First-principles data

- LaAu (space group Pm3̄m), (110) facet, 5.3 Å thin film: PET-MAD-S 1.6 (machine-learned potential) E_surf 0.78 J m⁻²
- ordered Sr₀.₅Ca₀.₅TiO₃ (space group I4̄2m), (100) facet, 8.1 Å thin film: GGA-PBE (remark: doubtful: it includes the strain energy of another functional's geometry) E_surf 0.94 J m⁻²
- zinc-blende InP, (110) facet, 6.2 Å thin film: PW91 (remark: doubtful: it includes the strain energy of another functional's geometry) E_surf 0.63 J m⁻²; vs observed: surface energy = 0.86 J/m² (single crystal, (110) face, indentation bend fracture)
- FeNiSi2 (space group Pmn21), (010) surface, 5.3 Å film: LDA (remark: doubtful: it includes the strain energy of another functional's geometry) E_surf 3.38 J m⁻²
- Mg (space group Fm-3m), (311) surface, 6.8 Å film: r²SCAN E_surf 0.81 J m⁻²; vs observed: Mg (P63/mmc): mean surface energy = 0.79 J/m²
- Zr₂CN (space group R3̄m), (101̄0) facet, 3.8 Å thin film: LDA (remark: doubtful: it includes the strain energy of another functional's geometry) E_surf 2.95 J m⁻²
- Ta2BP (space group R-3m), (11-20) surface, 6.7 Å film: GGA-PBEsol E_surf 2.73 J m⁻²
- In₃PAsSb (space group Cm), (010) facet, 8.9 Å thin film: GGA-PBE E_surf 0.42 J m⁻²